| Crystal | System | Method | Remark | Result |
|---|---|---|---|---|
| β-Si3N4(0001) with 6.0 OH and 6.0 NH per nm², after adsorbing 4.0 HCl per nm² | 1.50 nm² cell | r²SCAN+rVV10 | a rebuilt layer, which a real surface needn't reach; the starting surface has a lower form | mean Bader charge (added Cl held by hydrogen bonds alone) -0.74 e |
| initially bare anatase TiO2(001), after adsorbing 0.8 HCl per nm² | 1.28 nm² cell | r²SCAN+rVV10 | a rebuilt layer, which a real surface needn't reach; the starting surface has a lower form | mean net atomic charge (Bader) of added H with 1 O neighbors 0.63 e; mean bonded H-O interatomic distance, added H attached to 1 O 0.980 Å |
| CoSi2(111) with Si–Co–Si trilayer termination and 0.9 Cl atoms nm⁻² adsorbed on the initially clean surface | 1.10 nm² slab cell | r²SCAN+rVV10 | - | mean atomic charge (Bader) of added Cl coordinated by 1 Co and 1 Si atoms -0.68 e; mean Cl–Co distance for added Cl bonded to 1 Co and 1 Si 2.386 Å; average Cl–Si bond distance of added Cl atoms bonded to 1 Co and 1 Si 2.163 Å |